DFT results

Formula & Case & Functional & Remark & Result \\
\hline
clean NiSi(010) (Pnma setting, b the shortest axis) & surface Si atom (bonded to 6 Ni, and to Ti of the adsorbate; 1.4 Å below the adsorbate-free surface's top heavy atom) beside reacted TiCl4 (split into Cl3Ti (on Ni and Si) and Cl (on Si)), coverage 0.89 per nm² & r2SCAN ΔSCF on r2SCAN+rVV10 geometries & its lab check passed, but had no case like this; the thin slab distorts; the surface is metastable, as it has a lower form; other products may be lower & Fermi-referenced Si 2p3/2 XPS binding energy calibrated to a single measured peak 99.32 eV; ΔE_B(Si 2p3/2) relative to the substrate line -0.25 eV; Si 2p3/2 initial-state shift vs. the substrate line -0.24 eV; final-state relaxation term in BE(Si 2p3/2) − BE(substrate Si 2p3/2) -0.01 eV \\
SiO2 (amorphous, 4.1 surface OH per nm²) & surface Si atom (bonded to 3 O, and to C of the adsorbate; 3.5 Å below the adsorbate-free surface's top heavy atom) beside reacted AlMe2(OiPr) (split into C4H10AlO (on O) and CH3 (on Si)), coverage 0.69 per nm² & r2SCAN ΔSCF on r2SCAN+rVV10 geometries & its lab check passed, but had no case like this; one small patch, and a learned potential made the glass; the surface is metastable, as it has a lower form; other products may be lower & E_B(Si 2p3/2) (adsorbate-free surface E_vac = 0, calibrated to one experimental line) 108.19 eV; ΔE_B(Si 2p3/2) relative to the substrate line -0.67 eV; Si 2p3/2 initial-state shift vs. the substrate line -0.47 eV; final-state relaxation term in BE(Si 2p3/2) − BE(substrate Si 2p3/2) -0.20 eV \\